Within rev-vdW-DF2, CH₃CCH₂ adsorbed on tetragonal MoSi₂(110) with mixed Mo/Si termination is found to have a shortest C–Si bond length between adsorbate and surface of 1.87 angstrom, a shortest C–Mo bond length between adsorbate and surface of 2.31 angstrom, a shortest H–Mo bond length between adsorbate and surface of 2.00 angstrom, a r_max(C–H), adsorbate-internal bonds of 1.19 angstrom and a max. C-C bond length (adsorbate) of 1.50 angstrom.

Ti–ligand bond breaking in Ti(N(CH₃)₂)3* to form Ti(N(CH₃)₂)2* and N(CH₃)₂* on the Al-terminated Al₃Ti(110) slab was studied in rev-vdW-DF2 (remark: this method missed its lab check; the program warned about an electronic state), where its activation energy from the adsorbed reactant equals 1.02 eV.

Within r²SCAN-D4//PBE0-D3(BJ), the gas-phase reaction MgH2 + H2O → MgH(OH) + H2 (remark: not checked against measurements; the reactants first form a complex; the barrier from the reactants' complex may be much higher) is found to have a ΔH^‡ at 298 K for one step, referenced to isolated reactants of -58.5 kJ/mol.

Within scalar-relativistic PBE0, a free pair of neutral krypton and cadmium atoms (lowest state found, impact parameter b = 0, vs. Ecm) (remark: not checked against measurements) is found to have a r_min at 1000 eV of 0.670 angstrom and a r_min at 3000 eV of 0.4733 angstrom.

gaseous MnCl(CO)3 (name: tricarbonylchloromanganese) was studied in PBE0-D3(BJ)//ωB97X-D3(BJ), where its electronic energy of the quintet relative to the singlet equals 0.30 eV and its S–T gap E_triplet − E_singlet (without ZPVE) equals 0.44 eV.

Within one-shot HSE06 on r²SCAN+rVV10 orbitals and geometries, a free-standing (110) film of 12 cation layers cut from tetragonal (P42/nmc) Hf0.5Zr0.5O2 (indexed on a 3.6 × 3.6 × 5.2 Å cell, Hf and Zr in alternate planes, bare) (remark: not checked against measurements; it may have no barrier to the lower form; only metastable; the k-mesh can miss a band edge) is found to have an electron affinity (EA) from the bulk conduction band minimum, higher-vacuum-level face of 2.84 eV and an electron affinity (EA) based on the bulk conduction band edge, on the side where the vacuum level is lower of 2.64 eV.

Al-for-Ti substitution in the TiN(001)/a-HfO₂/TiN(001) stack (excess O: 5.2 nm⁻²) (0.9 Å from the outermost atomic plane of the electrode at interface 1, coordinated by 5 N and 1 O, 8.6×10¹³ cm⁻²) was studied in DFT-r2SCAN (remark: one site in one model; the defect moves or rebonds away from this site; includes another atom's leaving its site; includes a wider rearrangement of the stack; not checked against measurements), where its E_form at the electrode's EF, chemical potentials from fcc Al and hcp Ti equals 0.75 eV.

Within PBEsol + non-self-consistent spin-orbit coupling on rescaled r²SCAN geometries, a free-standing 0.43 nm thick (110) film of Mo3Si (Pm-3n) (5 atomic layers, both faces Si-terminated, 300 K, current along [1-10]) (remark: not checked against measurements) is found to have a Sharvin conductance per unit width of 4.29 G₀/nm, a conductance per unit cross-section in the ballistic limit of 0.774 ×10¹⁵ S/m², a bulk-normalized ballistic conductance per area of 1.01 and a bulk-normalized conductivity (CRTA, same τ as bulk) of 0.763.

Within HSE06-D3(BJ)//r²SCAN+rVV10, the reaction O-H* + IMe → O* and (IMe·H)* (IMe = 1,3-dimethylimidazol-2-ylidene) on non-crystalline Al₂O₃ with 7.2 surface OH groups per square nanometer (supercell area of 1.11 nm²) (remark: not checked against measurements; one patch of a glass that a learned potential made; the slab has a lower form) is found to have a ΔE_rxn (separated reactants → adsorbed products) of -1.81 eV.

BuPO3H2 adsorbed on bare monoclinic WO3(001) (adsorbed without dissociation, 0.92/nm²) was studied in RPBE-D3//r²SCAN+rVV10 (remark: not checked against measurements), where its adsorbate binding energy Eb (more negative = stronger binding) equals -1.83 eV.

A surface N atom (bonded to H and Al, and to Hf of the adsorbate; accepting an H bond from N; level with the adsorbate-free surface's top heavy atom) beside the adsorbed product of the step N-H* + Hf(NMe2)4 → N-Hf(NMe2)3* + HNMe2 on AlN(10-10), with one NH2 on each top Al and one H on each top N (coverage 1.08 per nm²) was studied in PBEsol ΔSCF on r²SCAN+rVV10 geometries (remark: its lab check passed, but had no case like this; the product may have lower forms), where its N 1s XPS binding energy referred to the vacuum level of the surface before adsorption and calibrated to a single measured peak equals 400.21 eV and its nitrogen 1s core-electron binding energy shift (ΔCEBE) from the same level in the substrate equals -0.73 eV.

wurtzite Al₀.₆₇Sc₀.₃₃N alloyed with La at 8.33% of the cation sites ((0001) film, +2% biaxial strain, one Al₂₈Sc₁₆La₄N₄₈ SQS) was studied in r²SCAN+rVV10, where its mean Z*⊥(Al), perpendicular to c equals 2.68 e, its mean Z*∥(Al), parallel to c equals 2.78 e, its mean Z*⊥(Sc), perpendicular to c equals 3.02 e, its mean Z*∥(Sc), parallel to c equals 3.39 e, its mean Z*⊥(La), perpendicular to c equals 3.80 e and its mean Z*∥(La), parallel to c equals 3.76 e.

the adsorbate reaction BI* + H* ⟶ HI* + B* on the (111) surface of copper was studied in rev-vdW-DF2 (remark: not checked against measurements), where its ΔE_rxn (species adsorbed separately) equals 1.90 eV.

Within DFT-r2SCAN, a Zn atom (bonded to 4 O; 3.62 Å from the defect) at an O vacancy holding one H (charge -1; as H on metal; the missing O was bonded to 2 Ga and 1 Zn; nearest metals Ga at 1.8 Å, Zn at 2.0 Å, Ga at 2.8 Å, Zn at 3.1 Å and Zn at 3.6 Å) in amorphous InGaZnO4 of low density (5.24 g/cm³) (remark: not checked against measurements; a learned potential made the glass; it may ionize in a larger cell; metals trap two of the electrons, and in HSE06 such forms are almost never as stable as charge +1; without the cell's charged background, about 0.2 eV higher per unit of positive charge; with the core hole its sign may differ) is found to have an initial-state ΔBE(Zn 1s) vs. the Zn mean in the defect-free film of -0.87 eV and an initial-state zinc 1s core-electron binding energy minus that of the same atom without the defect of 0.00 eV.

Within PBEsol (partly with r²SCAN force constants) + T-matrix and Boltzmann transport, C-site F (F_C) in 4H-SiC (P6₃mc) (4H crystal, +1 charged defects at 1E20 cm^-3, F relaxes away from the C h-site, no scattering by free electrons or holes) (remark: the same calculation in r2SCAN missed its lab check on dopants that give free carriers; the defect's scattering is probably a little low; from a small supercell, whose images affect the defect strongly; rough, as an atom is too loosely held to be harmonic) is found to have an average inverse relaxation time for phonon-defect scattering at 2 THz (force-constant change ΔK only) of 2.4 ns⁻¹, an average inverse relaxation time for phonon-defect scattering at 3 THz (force-constant change ΔK only) of 26 ns⁻¹, an average inverse relaxation time for phonon-defect scattering at 4 THz (force-constant change ΔK only) of 330 ns⁻¹, an average inverse relaxation time for phonon-defect scattering at 6 THz (force-constant change ΔK only) of 160 ns⁻¹, an average inverse relaxation time for phonon-defect scattering at 8 THz (force-constant change ΔK only) of 98 ns⁻¹ and an average inverse relaxation time for phonon-defect scattering at 12 THz (force-constant change ΔK only) of 99 ns⁻¹.

the Si adatom on Fe₂P-structured Pd₂Si(112̄1) with mixed Pd–Si termination (surface atoms displaced to the lowest-energy structure found in the as-cut cell) was studied in DFT-r2SCAN (remark: not checked against measurements; the vibrations may not be converged with the k-points; the crystal distorts easily, so it may depend on the cell; may be far off, as the crystal is nearly unstable; the path runs obliquely to this direction), where its attempt frequency ν0 (Vineyard) across [112̄] equals 9.8 THz.

A suspended 0.49 nm diameter [111]-oriented nanowire of Ta (Im3̄m) (periodic cell containing 3 atoms) was studied in DFT-r2SCAN, where its fraction of bulk bonds broken in the ideal cut (bond cutoff 3.44 Å) equals 57 % and its fraction of undercoordinated atoms in the ideal bulk-cut structure equals 100 %.

Within LAK on r²SCAN geometries, a Ga atom (bonded to 4 O; 3.57 Å from the defect) at interstitial H (charge +1; as a hydroxyl; nearest metals Ga at 2.3 Å, Ga at 2.4 Å, Zn at 2.4 Å, Ga at 2.7 Å and Ga at 2.8 Å) in a-GaZnO (Ga:Zn = 5:1) (remark: such values missed their lab check; a learned potential made the glass; the sign means little, as η is near 1) is found to have a gallium-71 quadrupolar coupling C_Q of -13.2 MHz.

Within scalar-relativistic ωB97M-V, a free pair of neutral hydrogen and titanium atoms (lowest state found, impact parameter b = 0, vs. Ecm) (remark: not checked against measurements) is found to have a r_min at 1 eV of 1.169 angstrom, a r_min at 3 eV of 1.065 angstrom, a r_min at 10 eV of 0.863 angstrom, a r_min at 30 eV of 0.646 angstrom, a r_min at 100 eV of 0.438 angstrom and a r_min at 300 eV of 0.2785 angstrom.

Within DFT-r2SCAN, interstitial Re in Re2Al (I4/mmm) (remark: not checked against measurements; a lower path may exist) is found to have a migration volume in the basal plane of -0.6 Å³, a Vineyard attempt frequency in the basal plane of 35 THz and a magnitude of the imaginary frequency at the saddle point for basal-plane migration of 1.7 THz.

the HCHO + H channel of gas-phase OCH₃ dissociation (parent molecule: methoxy radical) was studied in CCSD(T)//ωB97X-D3(BJ) (remark: not checked against measurements), where its ΔE_diss(0 K) equals 0.85 eV.

gaseous Ir(CNMe) (name: (methyl isocyanide)iridium) was studied in CCSD(T)//ωB97X-D3(BJ) (remark: not checked against measurements; includes a large, rough spin-orbit shift), where its vertical electron affinity equals 0.52 eV, its adiabatic electron affinity (EA_a) equals 1.12 eV and its VDE of the anion equals 1.34 eV.

An N atom (in a molecule with no bond to the surface; bonded to 2 C) of intact adsorbed imidazole on amorphous SiO₂ with a surface Si-CH₃ density of 4.1 nm⁻² (at a coverage of 0.69/nm²) was studied in PBEsol ΔSCF on r²SCAN+rVV10 geometries (remark: not checked against measurements; one small patch, and a learned potential made the glass), where its core-level N 1s binding-energy shift (relative to N bonded to 2 C in gaseous imidazole) equals -1.36 eV.

Within r²SCAN-D4/SMD//B3LYP-D4, HF + Si(OH)₃(CH(SiH₃)₂) → SiF(OH)₃ + SiH₃(CH₂SiH₃) (in water) (pure water as a continuum only, non-dissociated solutes at 1 mol/L) (remark: checked against only a few measurements; the continuum hydrates HF too weakly) is found to have a Gibbs free energy of reaction at 25 °C of -133.1 kJ/mol.